Calculated properties

## m-hafnium(IV) oxide, Zr-Mg pair (ZrHf–MgHf), charge -1, spin 1/2, about C1 symmetry, nucleus: O with 3 Hf at 2.03 to 2.16 Å, 2.82 Å from the atom with the most spin
HSE06 results
remark: this charge is never the stable one
isotropic ¹⁷O hyperfine coupling a: -6.37 MHz
axial ¹⁷O hyperfine coupling b (A∥ = a + 2b): -6.45 MHz
quadrupole coupling eQVzz/h of ¹⁷O: -1.04 MHz
field-gradient asymmetry η: 0.57
net spin on the atom (in its Voronoi cell): 0.035 electrons
net s spin on the atom (in its PAW sphere): 0.001 electrons

## bixbyite In2O3 (Ia-3), Rh on In's site, charge +1, spin 1/2, on the In site with 6 O at a mean 2.18 Å, about Ci symmetry, nucleus: O with 4 In at 2.13 to 2.23 Å, 4.07 Å from the atom with the most spin, mean of 2 alike
DD-PBE0 on HSE06 geometries results
isotropic ¹⁷O hyperfine coupling a: -1.63 MHz
axial ¹⁷O hyperfine coupling b (A∥ = a + 2b): -1.41 MHz
quadrupole coupling eQVzz/h of ¹⁷O: -1.02 MHz
net spin on the atom (in its Voronoi cell): 0.008 electrons

## α-Al2O3 (R-3c), Mg on Al's site next to Zn on Al's site, charge -1, spin 1/2, about C1 symmetry, nucleus: O with 2 Al at 1.86 to 1.97 Å, 1 Mg at 1.98 Å and 1 Zn at 2.08 Å, with the most spin
HSE06 results
remark: HSE06, which gave the structure, may spread the hole too far
isotropic ¹⁷O hyperfine coupling a: -40.4 MHz
axial ¹⁷O hyperfine coupling b (A∥ = a + 2b): -87.4 MHz
quadrupole coupling eQVzz/h of ¹⁷O: -10.8 MHz
field-gradient asymmetry η: 0.45
net spin on the atom (in its Voronoi cell): 0.542 electrons
net s spin on the atom (in its PAW sphere): 0.009 electrons

## wurtzite zinc monoxide (#186), N-Ag pair (NO–AgZn), charge 0, spin 1, about C1 symmetry, nucleus: O with 3 Zn at 1.93 to 1.94 Å and 1 Ag at 2.25 Å, 3.44 Å from the atom with the most spin
r²SCAN on HSE06 geometries results
remark: the ground state is unsure; in a test radical the isotropic part was over 25% off the all-electron value
isotropic ¹⁷O hyperfine coupling a: -8.05 MHz
axial ¹⁷O hyperfine coupling b (A∥ = a + 2b): -4.67 MHz

## bixbyite yttrium sesquioxide, Co substitutional on Y (CoY), charge +2, spin 3, on the Y site with 6 O at a mean 2.28 Å, about C1 symmetry, nucleus: O with 1 Co at 1.85 Å and 3 Y at 2.47 to 2.59 Å, 1.85 Å from the atom with the most spin
DD-PBE0 on HSE06 geometries results
remark: a lower, rearranged state exists
isotropic ¹⁷O hyperfine coupling a: -12.5 MHz
axial ¹⁷O hyperfine coupling b (A∥ = a + 2b): -2.19 MHz
quadrupole coupling eQVzz/h of ¹⁷O: -3.34 MHz
net spin on the atom (in its Voronoi cell): 0.419 electrons

## ordered Hf0.5Zr0.5O2 (#7), H-W pair (H_i–W_Hf), polar orthorhombic phase, Hf and Zr in alternate (001) planes, charge 0, spin 1/2, about C1 symmetry, nucleus: O with 1 H at 2.08 Å, 1 W at 2.12 Å, 2 Zr at 2.14 to 2.32 Å and 1 Hf at 2.15 Å, 2.12 Å from the atom with the most spin
PBEsol on HSE06 geometries results
isotropic ¹⁷O hyperfine coupling a: 2.73 MHz
axial ¹⁷O hyperfine coupling b (A∥ = a + 2b): -3.56 MHz
quadrupole coupling eQVzz/h of ¹⁷O: -3.57 MHz
net spin on the atom (in its Voronoi cell): 0.025 electrons

## quartz (silicon(IV) oxide) (#154), N-Hf pair (NO–HfSi), charge +1, spin 1, about C1 symmetry, nucleus: O with 2 Si at 1.60 to 1.62 Å, 2.62 Å from the atom with the most spin
PBEsol on HSE06 geometries results
isotropic ¹⁷O hyperfine coupling a: -9.35 MHz
axial ¹⁷O hyperfine coupling b (A∥ = a + 2b): -3.27 MHz
quadrupole coupling eQVzz/h of ¹⁷O: -4.71 MHz
net spin on the atom (in its Voronoi cell): 0.048 electrons

## A-type lanthanum sesquioxide, Si-Ge pair (SiLa–GeLa), charge +1, spin 1/2, about C1 symmetry, nucleus: O with 5 La at 2.42 to 2.81 Å, 3.3 Å from the atom with the most spin, mean of 2 alike
DD-PBE0 on HSE06 geometries results
remark: this charge is never the stable one
isotropic ¹⁷O hyperfine coupling a: -10.6 MHz
axial ¹⁷O hyperfine coupling b (A∥ = a + 2b): -4.04 MHz
quadrupole coupling eQVzz/h of ¹⁷O: 1.21 MHz
net spin on the atom (in its Voronoi cell): 0.032 electrons

## zircon (ZrSiO4), vacancy-vacancy pair (VSi–VO), charge -1, spin 1/2, about C1 symmetry, nucleus: O with 1 Si at 1.62 Å and 2 Zr at 2.27 to 2.28 Å, 2.23 Å from the atom with the most spin
HSE06 results
remark: this charge is never the stable one
isotropic ¹⁷O hyperfine coupling a: -74.9 MHz
axial ¹⁷O hyperfine coupling b (A∥ = a + 2b): -13.5 MHz
quadrupole coupling eQVzz/h of ¹⁷O: -3.85 MHz
field-gradient asymmetry η: 0.87
net spin on the atom (in its Voronoi cell): 0.081 electrons
net s spin on the atom (in its PAW sphere): 0.009 electrons

## beta-gallium sesquioxide, Li-Al pair (LiGa–AlGa), charge -1, spin 1/2, on the Ga site with 4 O at a mean 1.84 Å and the Ga site with 6 O at a mean 2.00 Å, about C1 symmetry, nucleus: O with 2 Ga at 1.78 to 1.84 Å and 1 Li at 1.83 Å, 2.94 Å from the atom with the most spin
PBEsol on HSE06 geometries results
isotropic ¹⁷O hyperfine coupling a: -5.61 MHz
axial ¹⁷O hyperfine coupling b (A∥ = a + 2b): -16.1 MHz
quadrupole coupling eQVzz/h of ¹⁷O: -4.98 MHz
net spin on the atom (in its Voronoi cell): 0.107 electrons

## magnesium monoxide (MgO) (#225), Ti-Sc pair (TiMg–ScMg), charge +1, spin 1, about C2v symmetry, nucleus: O with 1 Sc at 2.13 Å and 5 Mg at 2.13 Å, 4.65 Å from the atom with the most spin, mean of 2 alike
DD-PBE0 on HSE06 geometries results
isotropic ¹⁷O hyperfine coupling a: -0.09 MHz
axial ¹⁷O hyperfine coupling b (A∥ = a + 2b): -0.28 MHz
quadrupole coupling eQVzz/h of ¹⁷O: -0.16 MHz
net spin on the atom (in its Voronoi cell): 0.004 electrons

## cassiterite (tin(IV) oxide), Cr substitutional on Sn (CrSn), charge +2, spin 1, about C2v symmetry, nucleus: O with 1 Cr at 1.88 Å and 2 Sn at 2.13 to 2.16 Å, 1.88 Å from the atom with the most spin, mean of 4 alike
PBEsol on HSE06 geometries results
isotropic ¹⁷O hyperfine coupling a: 0.23 MHz
axial ¹⁷O hyperfine coupling b (A∥ = a + 2b): -1.16 MHz
net spin on the atom (in its Voronoi cell): 0.013 electrons

## rutile (titanium(IV) oxide), Co substitutional on Ti (CoTi), charge -2, spin 3/2, about D2h symmetry, nucleus: O with 2 Ti at 1.87 to 1.88 Å and 1 Co at 2.05 Å, 2.05 Å from the atom with the most spin, mean of 2 alike
HSE06 results
isotropic ¹⁷O hyperfine coupling a: -13.2 MHz
axial ¹⁷O hyperfine coupling b (A∥ = a + 2b): -1.29 MHz
quadrupole coupling eQVzz/h of ¹⁷O: -1.71 MHz
field-gradient asymmetry η: 0.51
net spin on the atom (in its Voronoi cell): 0.025 electrons
net s spin on the atom (in its PAW sphere): 0.004 electrons

## InGaZnO4 (P2/m), interstitial N, Ga and Zn ordered in rows, charge 0, spin 1/2, about Cs symmetry, nucleus: O with 1 Zn at 1.99 Å and 3 In at 2.13 to 2.18 Å, 3.84 Å from the atom with the most spin, mean of 2 alike
HSE06 results
isotropic ¹⁷O hyperfine coupling a: -4.08 MHz
axial ¹⁷O hyperfine coupling b (A∥ = a + 2b): -1.38 MHz
quadrupole coupling eQVzz/h of ¹⁷O: 0.99 MHz
field-gradient asymmetry η: 0.68
net spin on the atom (in its Voronoi cell): 0.007 electrons
net s spin on the atom (in its PAW sphere): 0.001 electrons

## m-zirconium(IV) oxide, Os substitutional on Zr (OsZr), charge 0, spin 1, about C1 symmetry, nucleus: O with 1 Os at 2.04 Å and 2 Zr at 2.11 to 2.18 Å, 2.04 Å from the atom with the most spin
HSE06 results
isotropic ¹⁷O hyperfine coupling a: -1.03 MHz
axial ¹⁷O hyperfine coupling b (A∥ = a + 2b): -4.75 MHz
quadrupole coupling eQVzz/h of ¹⁷O: -4.74 MHz
field-gradient asymmetry η: 0.23
net spin on the atom (in its Voronoi cell): 0.058 electrons
net p spin on the atom (in its PAW sphere): 0.032 electrons

## hexagonal germanium(IV) oxide, H-Hf pair (H_i–Hf_Ge), charge 0, spin 1/2, about C1 symmetry, nucleus: O with 2 Ge at 1.73 to 1.78 Å, 1.78 Å from the atom with the most spin
HSE06 results
remark: this charge is never the stable one
isotropic ¹⁷O hyperfine coupling a: -38.7 MHz
axial ¹⁷O hyperfine coupling b (A∥ = a + 2b): -4.02 MHz
quadrupole coupling eQVzz/h of ¹⁷O: -7.86 MHz
field-gradient asymmetry η: 0.46
net spin on the atom (in its Voronoi cell): 0.026 electrons
net s spin on the atom (in its PAW sphere): 0.004 electrons